| Crystal | Space group | Case | measured | Method | Remark | Result |
|---|---|---|---|---|---|---|
| CsNa2TlI4 | P2/m | - | - | r2SCAN+rVV10 | - | nearest-neighbour Na–I distance 3.19 angstrom; nearest-neighbour Tl–I distance 3.56 angstrom; nearest-neighbour Cs–I distance 3.67 angstrom |
| Ba2Pd6ZnGa | C2/m | - | - | r2SCAN | - | nearest-neighbour Pd–Ga distance 2.50 angstrom; nearest-neighbour Pd–Zn distance 2.55 angstrom; nearest-neighbour Ba–Pd distance 3.23 angstrom |
| Ta2FePd | P4/mmm | - | - | r2SCAN + spin-orbit coupling | - | magnetocrystalline anisotropy constant 2.12 MJ/m³; magnetocrystalline anisotropy energy 0.81 meV per magnetic atom; magnetic anisotropy field H_K 23 T; magnetic hardness parameter √(K/(μ₀M_s²)) 6.90; upper bound on (BH)_max 11 kJ/m³; spin part of the magnetisation 0.24 T |
| trithiazyl trifluoride | R-3 | - | - | r2SCAN+rVV10 | - | volume per atom 14.9 Å^3/atom |
| laurionite (lead hydroxychloride) | - | - | - | r2SCAN | - | density of states effective mass for electrons 1.9 m_e; electron effective density of states (Nc) at 300 K 6.8e+19 per cm³; energy separation to the next conduction band 0.00 eV; hole effective mass 1.6 m_e; m*_DOS,h 2.5 m_e; valence band effective density of states N_v at 300 K 9.7e+19 per cm³ |
| TaRuB | Pmma | recoil-free γ-ray resonance absorption by ruthenium-99 | - | r2SCAN | - | site-averaged isomer shift δ_IS (rel. to Ru metal) -0.09 mm/s |
| Y4CoAl | C2/c | - | - | r2SCAN | - | average net Bader charge per Y atom 1.14 e; average net Bader charge per Co atom -2.29 e; average net Bader charge per Al atom -2.28 e |
| Na2MnVSe4 | P2/m | - | - | r2SCAN | - | magnetic moment per atom 0.75 Bohr magnetons per atom |
| K3Sm2ErS6 | C2/m | - | - | HSE06 | 4f levels left out | computed band-gap energy 3.17 eV |
| C15H14BrN3O2S | P-1 | - | - | r2SCAN+rVV10 | - | density of states effective mass for electrons 5.3 m_e; electron effective density of states (Nc) at 300 K 3.1e+20 per cm³; energy separation to the next conduction band 0.12 eV; hole effective mass 8.0 m_e; m*_DOS,h 7.9 m_e; valence band effective density of states N_v at 300 K 5.6e+20 per cm³ |
| YbPtIn | P-62m | - | - | r2SCAN | - | modulus of rigidity (G) 33.2 GPa; Young's modulus (Y) 89.1 GPa; Poisson's coefficient ν 0.34; volumetric mass density 12.4 g/cm^3; bulk modulus 93.6 GPa; universal elastic anisotropy index 0.57 |
| AgSbS2 | Fdd2 | - | - | r2SCAN | - | m_e* 0.43 m_e |
| dzharkenite (iron diselenide) | - | recoil-free γ-ray resonance absorption by iron-57 | - | r2SCAN | - | Fe isomer shift relative to α-Fe 0.43 mm/s; quadrupole splitting ΔE_Q of Fe -0.69 mm/s; electric field gradient V_zz at Fe -4.12 ×10²¹ V/m²; EFG asymmetry parameter η at the Fe site 0.00 |
| Ca3Ga2Si3O12 garnet | - | - | - | r2SCAN | - | bulk/shear modulus ratio 1.75; speed of sound (longitudinal) 8.35 km s⁻¹; v_t 4.76 km s⁻¹; mean sound velocity v_m 5.29 km s⁻¹; Debye temperature T_D 713 K; minimum lattice thermal conductivity κ_min 2.0 W/m-K |
| Tm2MgGe2 | P4/mbm | - | - | r2SCAN | - | stiffness matrix element C11 146 GPa; stiffness matrix element C12 45.9 GPa; stiffness matrix element C13 52.3 GPa; stiffness matrix element C33 153 GPa; stiffness matrix element C44 81.9 GPa; stiffness matrix element C66 74.1 GPa |
| Mo6AlGe | Pm-3 | - | - | r2SCAN | - | stiffness matrix element C11 466 GPa; stiffness matrix element C12 133 GPa; stiffness matrix element C44 114 GPa |
| ZnIBr | Ima2 | - | - | r2SCAN+rVV10 | - | m_e* 0.61 m_e |
| La2Pd3CuZn4 | P-4m2 | - | - | r2SCAN | - | imaginary part of the interband dielectric function at 0.5 eV 77; imaginary part of the interband dielectric function at 0.75 eV 54; imaginary part of the interband dielectric function at 1 eV 41; imaginary part of the interband dielectric function at 1.25 eV 26; imaginary part of the interband dielectric function at 1.5 eV 16; imaginary part of the interband dielectric function at 2 eV 14 |
| TiRhPdZn | F-43m | - | - | r2SCAN | - | average net Bader charge per Ti atom 1.53 e; average net Bader charge per Rh atom -0.98 e; average net Bader charge per Pd atom -0.83 e; average net Bader charge per Zn atom 0.28 e |
| Y3Ir2 | R-3c | - | - | r2SCAN | - | volume per atom 25.9 Å^3/atom |
| Mg2CrV3S8 | R-3m | - | - | r2SCAN | - | electron eff. mass (ab plane) 2.1 m_e; effective mass of electrons along the crystallographic c axis 12 m_e |
| Zn3P2 | Ia-3 | - | Zn3P2 (tetragonal, P42/nmc): density = 4.55 g/cm³ (286 K) | r2SCAN | - | convex hull distance ΔE_hull 26 meV/atom; energy of cohesion 2.49 eV/atom; volumetric mass density 4.70 g/cm^3 |
| TiW2 | P-3m1 | - | - | r2SCAN | - | Ti 3d PDOS per atom integrated over occupied states 2.9; centroid of the occupied Ti 3d PDOS (E_F = 0) -1.70 eV; W 5d PDOS per atom integrated over occupied states 5.0; centroid of the occupied W 5d PDOS (E_F = 0) -2.38 eV |
| Mg2AgGa5 | I4/mmm | - | - | r2SCAN | - | bandwidth of hyperbolic dispersion 0.00 eV; mean imaginary dielectric constant ε₂ due to interband transitions at wavelengths of 800 to 2500 nm 67 |